{"compound": "triclinic LiKSb2Cl8", "space_group": "P-1", "method": "r2SCAN+rVV10", "principal component of the electric field gradient at the potassium site [×10²¹ V/m²]": -2.23, "EFG asymmetry (K)": 0.25, "size of the K NMR quadrupolar coupling CQ [MHz]": 3.25, "highest-frequency K NQR line [MHz]": 1.64, "principal component of the electric field gradient at the lithium site [×10²¹ V/m²]": 0.117, "EFG asymmetry (Li)": 0.77}
{"compound": "orthorhombic NiFe3Hf4", "space_group": "Pmmm", "method": "DFT (r2SCAN)", "principal component of the electric field gradient at the nickel site [×10²¹ V/m²]": -0.59, "EFG asymmetry (Ni)": 0.52, "size of the Ni NMR quadrupolar coupling CQ [MHz]": 2.33, "highest-frequency Ni NQR line [MHz]": 1.22}
{"compound": "C10H22CoN4O16P4", "space_group": "P-1", "method": "r2SCAN+U+rVV10", "principal component of the electric field gradient at the cobalt site [×10²¹ V/m²]": 9.92, "EFG asymmetry (Co)": 0.46, "size of the Co NMR quadrupolar coupling CQ [MHz]": 101, "highest-frequency Co NQR line [MHz]": 21.1}
{"compound": "triclinic C16H12F3NO3", "space_group": "P-1", "method": "r2SCAN+rVV10", "principal component of the electric field gradient at the nitrogen site [×10²¹ V/m²]": 2.41, "EFG asymmetry (N)": 0.72, "size of the N NMR quadrupolar coupling CQ [MHz]": 1.19, "highest-frequency N NQR line [MHz]": 1.11}